## V3B4 in Immm, (100) surface, 7.4 Å film
r²SCAN results
E_vac − E_F: 4.6 eV

## Hg2SeTe in Pmc21, (110) surface, 7.8 Å film
r2SCAN+rVV10 results
valence band maximum below the vacuum level: 5.3 eV

## Au₃Mg₂ in P3̄m1, neutral V_Mg defect, Mg-rich environment, 30 atoms per supercell
PBE+D3(BJ) results
remark: doubtful: it includes the strain energy of another functional's geometry
E_f: 2.2 eV

## ordered TiGe₀.₅Si₁.₅ in C2
PBE results
a: 4.875 Å
unit cell dimension b: 8.369 Å
length of lattice vector c: 4.956 Å
mass per unit volume: 4.761 g/cc
⟨d_NN⟩: 2.570 Å
lattice angle β of the conventional cell: 119.4 deg

## Fe₂NiO₁₂PtSr₄ in I4/mmm
SevenNet-l3i5 (machine-learned potential) results
volume per atom: 12 Å³/atom

## α-Ge, (001)-oriented surface, H-terminated 13.0 Å slab
HSE06 results
computed electronic band gap: 1.4 eV

## CN₂Nb₂Zr in I4/mmm, neutral V_Nb defect, 30 atoms per supercell
PBE results
near-Fermi-level density of states (DOS, window half-width ≈ 0.4 eV): 0.337 states/eV per atom

## AlAsGa₂P₂ in P3m1, (112̄0)-oriented surface, film 3.9 angstroms in thickness
PBE results
surface energy: 0.6 J/m²

## GaAlP2 in R3m, Te substituting for P (next to 1 Al and 3 Ga), 1 in 14
PBE results
remark: doubtful: it includes the strain energy of another functional's geometry
energy of substitution: 1.5 eV

## InAlSb2 in P3m1, (11-20) surface, 6.8 Å film
PBEsol results
valence band maximum below the vacuum level: 5.0 eV

## ordered Sc₀.₂₅In₀.₂₅Al₀.₅N in P3m1, neutral V_N defect (next to 3 Al and 1 Sc), 32 atoms per supercell
r²SCAN results
computed widest band gap in the vicinity of the Fermi level: 1.220 eV
computed energy separation between the highest filled and lowest empty states: 0.000 eV

## Ge5Si in I-4m2, B substituting for Si, 1 in 5
PET-MAD-S 1.6 (machine-learned potential) results
energy of substitution: 0.6 eV

## SnGe in P3m1, Mn substituting for Sn, 1 in 18
LAK results
remark: doubtful: it includes the strain energy of another functional's geometry
energy of substitution: 1.0 eV

## Ag₂Pd in Immm, (001)-oriented surface, film 8.6 angstroms in thickness
revPBE results
N(E_F): 0.274 states/eV per atom

## FeNi in Pm3̄m
WC results
remark: doubtful: the cell and its end members may not have kept one structure
enthalpy of mixing ΔH_mix with respect to pure Im3̄m iron and Im3̄m nickel: 30.49 meV per atom

## N₂TaW in Pmn2₁
PBEsol results
volume per atom: 12 Å³/atom